Computed values

r2SCAN on HSE06 geometries predicts that the Al_Ga–N_i center in wurtzite gallium(III) nitride (charge +1, spin 1, about Cs symmetry, nucleus: Ga with 4 N at 1.96 Å, 2.92 Å from the atom with the most spin) has an e²qQ/h for ⁶⁹Ga of 2.48 MHz and a N↑ − N↓ in the atom's Voronoi cell of 0.001 electrons.